{"formula": "O adlayer on the mixed Hf/N-terminated HfN(100) surface", "case": "surface cell area 1.03 nm²", "xc": "r2SCAN+rVV10//rev-vdW-DF2", "remark": "not checked against measurements; the program warned about an electronic state", "mean formation energy per adsorbate (1.0 per nm², against O2(g)) [eV]": -3.90}
{"formula": "CH₃C/t-MoSi₂(112), Si-terminated surface", "case": "surface cell area 1.24 nm²", "xc": "rev-vdW-DF2", "remark": "not checked against measurements", "mean formation energy per adsorbate (0.8 per nm², against CH4(g) and H2(g)) [eV]": 1.38, "mean formation energy per adsorbate (2.4 per nm², against CH4(g) and H2(g)) [eV]": 1.33, "mean formation energy per adsorbate (9.7 per nm², against CH4(g) and H2(g)) [eV]": 2.28}
{"formula": "HF-mediated Si–N bond cleavage in the Si(NHSiH₃)₃-NH₂ cluster model of SiN_x in water", "case": "3 added explicit waters, c(etchant) = 1 mol/L, along the associative path", "xc": "LC-ωPBE-D3(BJ)/SMD//B3LYP-D4", "remark": "this method missed its lab check", "Gibbs energy of the reactant complex relative to the separated reactants (25 °C) [kJ/mol]": -1.4, "Gibbs energy of the first transition state relative to the separated reactants (Si-F forms, 25 °C) [kJ/mol]": 19.7, "Gibbs energy of the intermediate relative to the separated reactants (adduct, 25 °C) [kJ/mol]": -39.4, "Gibbs energy of the second transition state relative to the separated reactants (Si-N breaks, 25 °C) [kJ/mol]": -13.5, "Gibbs energy of the product complex relative to the separated reactants (25 °C) [kJ/mol]": -44.8}
{"formula": "wurtzite Al₀.₇₅Sc₀.₂₅N co-doped with Ca (2.08% of cation sites) and Si (2.08% of cation sites)", "case": "zero external stress, random alloy modelled by one Al₃₄Sc₁₂SiCaN₄₈ SQS, no domain walls", "xc": "GGA-PBEsol", "remark": "not checked against measurements", "elastic constant C11 [GPa]": 303, "elastic constant C12 [GPa]": 142, "elastic constant C13 [GPa]": 126, "elastic constant C33 [GPa]": 228, "elastic constant C44 [GPa]": 94}